Computed values

compound, symmetry, case, theory, remark, result
Y3ScAg2 (110), P4/mmm, film thickness 10.1 Å, HSEsol, -, electron work function 3.1 eV
MgLa2Ga2, -, "film, in (100) orientation,, around 8 Å in thickness, indices relative to the ordered structure's axes, outermost Ga exchanged for Sn", hybrid DFT (HSE06), -, electronic density of states near the Fermi level (within about 0.2 eV) 0.560 states/eV per atom
HgZn2Te3, Imm2, -, hybrid DFT (HSE06), -, E_form -0.5 eV per atom
Sc2CS, P63/mmc, "(11-20) surface, 3.4 Å film", r2SCAN+rVV10, -, surface energy per unit area 1.5 J m⁻²
FeNi6Zn, P4/mmm, "neutral Ni monovacancy (V_Ni) (next to 2 Fe, 8 Ni and 2 Zn), vs. pure elements, 32 atoms/cell", SevenNet-l3i5 (machine-learned potential), -, defect formation energy 1.2 eV
UCu2P2 (11-20), P-3m1, film thickness 7.7 Å, DFT (LDA), -, electronic density of states near the Fermi level (within about 0.2 eV) 1.240 states/eV per atom; spin polarization near E_F 98.27 %; maximum site-projected spin moment 1.970 μB
La3NPSb, P2_1/m, -, DFT (PBEsol), -, E_form -1.3 eV per atom
CaIrSn (100), P4/nmm, film thickness 4.4 Å, DFT (r2SCAN), -, calculated bandgap 0.0 eV
MnAl12, Im-3, -, WC, -, electronic density of states near the Fermi level (within about 0.4 eV) 0.309 states/eV per atom
SrLaNiO4, I4mm, -, AM05, -, calculated bandgap 0.0 eV
Sn2SSe2Te, Imm2, -, DFT (r2SCAN), without LO-TO splitting, highest-frequency Γ mode without LO–TO splitting 282 cm⁻¹
Zr2Ti3Si4, P21/c, "In substituting for Si (next to 1 Si, 5 Ti and 3 Zr), 1 in 16", hybrid DFT (HSE06), -, electronic density of states near the Fermi level (within about 0.4 eV) 0.474 states/eV per atom
Mg5Y, -, "film, in (101) orientation,, ~13 Å thick ({301} of the parent tetragonal lattice), outermost Mg replaced by Ca", DFT (r2SCAN), -, electron work function 2.9 eV
Au3Ag12Cu, P4/mmm, "Pb substituting for Ag (site 1 of 5), 1 in 24", hybrid DFT (HSE06), -, ΔE_sub 0.2 eV
benitoite-type BaSi4O9, -, "Sb incorporated on the Si sublattice (Sb_Si) (6-fold site), substitution level 1/8", DFT (r2SCAN), -, total spin magnetic moment of the cell 0.999 μB; maximum site-projected spin moment 0.329 μB
CsUO3Br, P2_1/m, -, HLE17, -, calculated bandgap 1.4 eV